ZnCdS2 [P-4m2], under 4.5 GPa / PBEsol / lowest optical phonon at the zone centre (negative if imaginary): 57.06 cm⁻¹ / mean electronic relative permittivity: 6.224 / long-wavelength refractive index (mean over directions): 2.495
Mo2W2S5Se3 [P3m1], (0001) biaxial strain, ε = +2.4% / rVV10 / lowest optical phonon at the zone centre (negative if imaginary): 16.17 cm⁻¹
KNaZn2F6 [Fm-3m], at 6 GPa / PET-OMAD-S (machine-learned potential) / lowest optical phonon at the zone centre (negative if imaginary): -126.8 cm⁻¹
anatase (titania), (001) biaxial strain, ε = +2% / r2SCAN / lowest optical phonon at the zone centre (negative if imaginary): 88.71 cm⁻¹
FeSe (ferrous selenide) [P63/mmc], at the lattice parameters of MnSe / PBE / lowest optical phonon at the zone centre (negative if imaginary): 74.60 cm⁻¹
AuPO2 [R-3m] / MACE-MPA-0 (machine-learned potential) / lowest optical phonon at the zone centre (negative if imaginary): -330.8 cm⁻¹
2H delafossite silver cobalt oxide / r2SCAN / lowest optical phonon at the zone centre (negative if imaginary): 38.68 cm⁻¹
Cu2SrO3 [Cmmm] / LDA / lowest optical phonon at the zone centre (negative if imaginary): 120.4 cm⁻¹